{"formula": "Rh3PtCu4", "sg": "P2/m", "xc": "LAK", "average DOS within approximately ±0.2 eV of the Fermi level [states/eV per atom]": 0.783}
{"formula": "ordered Zr0.25Ti0.75N", "sg": "Pm-3m", "xc": "DFT (r2SCAN)", "average DOS within approximately ±0.2 eV of the Fermi level [states/eV per atom]": 0.434}
{"formula": "Pd4B", "sg": "R-3m", "xc": "DFT-PBEsol", "average DOS within approximately ±0.2 eV of the Fermi level [states/eV per atom]": 0.571}
{"formula": "tetragonal diplatinum silicide", "xc": "r2SCAN-L", "average DOS within approximately ±0.2 eV of the Fermi level [states/eV per atom]": 0.253, "⟨vF⟩ [10⁵ m/s]": 10.58}